DFT results

Q: What does CCSD(T)//ωB97X-D3(BJ) give for dissociative electron capture by gaseous CHFBr2 to give CHFBr⁻ and atomic bromine (remark: not checked against measurements)?
A: The thermodynamic energy threshold E_thr at 0 K is 1.35 eV.

Task: estimate the r2SCAN-D4//ωB97X-D3(BJ) result for gas-phase negative ion formation via e⁻ + SnF2(NH2) → SnF(NH2) + F⁻ (remark: not checked against measurements).
Answer: thermodynamic energy threshold E_thr at 0 K -0.14 eV

Task: estimate the B2GP-PLYP-D3(BJ)//ωB97X-D3(BJ) result for the gas-phase dissociative ionization e⁻ + As(SiH3)2 → As(SiH3) + SiH3⁺ + 2 e⁻ (remark: not checked against measurements).
Answer: thermodynamic energy threshold E_thr at 0 K 10.67 eV

Q: What does ωB97M-V//ωB97X-D3(BJ) give for the gas-phase dissociative electron attachment e⁻ + MoCp2(NH2)2 → MoCp2(NH2)⁻ + NH2 (remark: not checked against measurements)?
A: The thermodynamic energy threshold E_thr at 0 K is 1.45 eV.

Q: What does B2GP-PLYP-D3(BJ)//ωB97X-D3(BJ) give for the gas-phase reaction e + NbCl5(CO) → CO⁺ + NbCl5 + 2e (remark: not checked against measurements)?
A: The thermodynamic energy threshold E_thr at 0 K is 14.41 eV.

Q: What does B2GP-PLYP-D3(BJ)//ωB97X-D3(BJ) give for the gas-phase ion-pair formation e⁻ + SnCl4(NMe3) → SnCl3(NMe3)⁺ + Cl⁻ + e⁻ (remark: not checked against measurements)?
A: The thermodynamic energy threshold E_thr at 0 K is 6.28 eV.

Q: What does r2SCAN-D4//ωB97X-D3(BJ) give for the gas-phase dissociative electron attachment e⁻ + SiMeF2 → SiMeF⁻ + F (remark: not checked against measurements)?
A: The thermodynamic energy threshold E_thr at 0 K is 4.88 eV.

Q: What does B2GP-PLYP-D3(BJ)//ωB97X-D3(BJ) give for the gas-phase dissociative ionization e⁻ + BHI → BH + I⁺ + 2 e⁻ (remark: not checked against measurements)?
A: The thermodynamic energy threshold E_thr at 0 K is 13.16 eV.

Task: estimate the PBE0-D3(BJ)//ωB97X-D3(BJ) result for the gas-phase EI fragmentation Ge(O)H + e⁻ → [GeH]⁺ + O + 2e⁻ (remark: not checked against measurements).
Answer: thermodynamic energy threshold E_thr at 0 K 12.31 eV

Q: What does CCSD(T)//ωB97X-D3(BJ) give for the gas-phase dissociative ionization e⁻ + 4-NCC6H4NH2 → C7H4N (SMILES N#Cc1cc[c]cc1) + NH2⁺ + 2 e⁻ (parent molecule: 4-aminobenzonitrile)?
A: The thermodynamic energy threshold E_thr at 0 K is 15.62 eV.

Task: estimate the PBE0-D3(BJ)//ωB97X-D3(BJ) result for the gas-phase dissociative electron attachment e⁻ + AuCl(PMe3) → AuCl⁻ + PMe3 (remark: not checked against measurements).
Answer: thermodynamic energy threshold E_thr at 0 K 1.07 eV

Q: What does B2GP-PLYP-D3(BJ)//ωB97X-D3(BJ) give for dissociative electron capture by gaseous NbF3 to give NbF2⁻ and atomic fluorine (remark: not checked against measurements; a ground state's spin is unsure)?
A: The thermodynamic energy threshold E_thr at 0 K is 4.68 eV.

Task: estimate the ωB97M-V//ωB97X-D3(BJ) result for the gas-phase dissociative electron attachment e⁻ + SeHMe → SeMe⁻ + H (remark: not checked against measurements).
Answer: thermodynamic energy threshold E_thr at 0 K 1.47 eV

Task: estimate the r2SCAN-D4//ωB97X-D3(BJ) result for the gas-phase ion-pair formation e⁻ + IrCp(PH3) → IrCp⁻ + PH3⁺ + e⁻ (remark: not checked against measurements).
Answer: thermodynamic energy threshold E_thr at 0 K 10.99 eV

Q: What does B2GP-PLYP-D3(BJ)//ωB97X-D3(BJ) give for the gas-phase dissociative electron attachment e⁻ + TaCl4(NMe2) → TaCl3(NMe2) + Cl⁻ (remark: not checked against measurements)?
A: The thermodynamic energy threshold E_thr at 0 K is 0.39 eV.

Task: estimate the B2GP-PLYP-D3(BJ)//ωB97X-D3(BJ) result for the gas-phase ion-pair formation e⁻ + SiF3(NEtMe) → SiF3⁻ + NEtMe⁺ (rearranged) + e⁻ (remark: not checked against measurements).
Answer: thermodynamic energy threshold E_thr at 0 K 7.35 eV

Task: estimate the r2SCAN-D4//ωB97X-D3(BJ) result for the gas-phase dissociative ionization e⁻ + PhCHO → C7H5O (SMILES O=[C]c1ccccc1) + H⁺ + 2 e⁻ (parent molecule: benzaldehyde).
Answer: thermodynamic energy threshold E_thr at 0 K 17.30 eV

Q: What does r2SCAN-D4//ωB97X-D3(BJ) give for the gas-phase dissociative electron attachment e⁻ + SnMe3(OAc) → SnMe3 + OAc⁻ (remark: not checked against measurements)?
A: The thermodynamic energy threshold E_thr at 0 K is 0.90 eV.

Q: What does ωB97M-V//ωB97X-D3(BJ) give for the gas-phase EI fragmentation PtO2 + e⁻ → [PtO]⁺ + O + 2e⁻ (remark: not checked against measurements; unsure, as CCSD(T) disagrees)?
A: The thermodynamic energy threshold E_thr at 0 K is 13.97 eV.

Task: estimate the B2GP-PLYP-D3(BJ)//ωB97X-D3(BJ) result for the gas-phase dissociative ionization e⁻ + nBu → 1-C4H8⁺ + H + 2 e⁻ (parent molecule: butyl radical) (remark: not checked against measurements).
Answer: thermodynamic energy threshold E_thr at 0 K 10.73 eV

Q: What does CCSD(T)//ωB97X-D3(BJ) give for gas-phase negative ion formation via e⁻ + GaHCl2 → GaCl2 + H⁻ (remark: not checked against measurements)?
A: The thermodynamic energy threshold E_thr at 0 K is 2.61 eV.

Q: What does PBE0-D3(BJ)//ωB97X-D3(BJ) give for the gas-phase dissociative electron attachment e⁻ + SiMe(NEt2) → Si(NEt2)⁻ + CH3 (remark: not checked against measurements; a ground state's spin is unsure)?
A: The thermodynamic energy threshold E_thr at 0 K is 2.73 eV.

Task: estimate the CCSD(T)//ωB97X-D3(BJ) result for the gas-phase reaction e + Al(OH)2 → OH⁺ + Al(OH) + 2e (remark: not checked against measurements).
Answer: thermodynamic energy threshold E_thr at 0 K 16.28 eV

Q: What does B2GP-PLYP-D3(BJ)//ωB97X-D3(BJ) give for the gas-phase ion-pair formation e⁻ + tmeda → (CH3)2NCH2CH2N(CH2)CH3⁺ + H⁻ + e⁻ (parent molecule: tetramethylethylenediamine) (remark: not checked against measurements)?
A: The thermodynamic energy threshold E_thr at 0 K is 8.35 eV.

Task: estimate the ωB97M-V//ωB97X-D3(BJ) result for gas-phase negative ion formation via e⁻ + MnOBr2 → MnBr2 + O⁻ (remark: not checked against measurements; unsure, as CCSD(T) disagrees).
Answer: thermodynamic energy threshold E_thr at 0 K 0.65 eV

Q: What does ωB97M-V//ωB97X-D3(BJ) give for the gas-phase dissociative electron attachment e⁻ + SiMe(OMe)2 → SiMe(OMe) + OCH3⁻ (remark: not checked against measurements)?
A: The thermodynamic energy threshold E_thr at 0 K is 1.67 eV.

Q: What does ωB97M-V//ωB97X-D3(BJ) give for the gas-phase dissociative electron attachment e⁻ + Ir(acac)(chd) → Ir(chd)⁻ + acac (acac: acetylacetonato, chd: 1,3-cyclohexadiene) (remark: not checked against measurements)?
A: The thermodynamic energy threshold E_thr at 0 K is 4.54 eV.

Task: estimate the B2GP-PLYP-D3(BJ)//ωB97X-D3(BJ) result for dissociative electron capture by gaseous TeO2F to give TeOF⁻ and atomic oxygen (remark: not checked against measurements).
Answer: thermodynamic energy threshold E_thr at 0 K 0.44 eV

Q: What does B2GP-PLYP-D3(BJ)//ωB97X-D3(BJ) give for the O⁻ + Ca channel in DEA to gaseous CaO (remark: not checked against measurements)?
A: The thermodynamic energy threshold E_thr at 0 K is 2.48 eV.

Task: estimate the ωB97M-V//ωB97X-D3(BJ) result for the gas-phase ion-pair formation e⁻ + Ge(CF3) → Ge⁺ + CF3⁻ + e⁻ (remark: not checked against measurements).
Answer: thermodynamic energy threshold E_thr at 0 K 8.45 eV

Task: estimate the B2GP-PLYP-D3(BJ)//ωB97X-D3(BJ) result for the gas-phase EI fragmentation LuOCl + e⁻ → [LuO]⁺ + Cl + 2e⁻ (remark: not checked against measurements).
Answer: thermodynamic energy threshold E_thr at 0 K 11.17 eV

Task: estimate the B2GP-PLYP-D3(BJ)//ωB97X-D3(BJ) result for the gas-phase dissociative ionization e⁻ + Sn(CH2SiMe3)Cl3 → Sn(CH2SiMe3)Cl2⁺ + Cl + 2 e⁻ (remark: not checked against measurements).
Answer: thermodynamic energy threshold E_thr at 0 K 11.03 eV